Computed values

crystal, space group, system, theory, remark, "spectral width of the emission at T = 0 K (e⁻ capture, initial q = 0) [eV]", free-to-bound emission linewidth at 0 K (hole capture in charge state -1) [eV]
wurtzite GaN, P63mc, "Ge on Ga's site next to a vacancy of Ga, net spin 2 μB at charge 0 and 1 μB at charge -1", r2SCAN, such values missed their lab check, 0.32, 0.33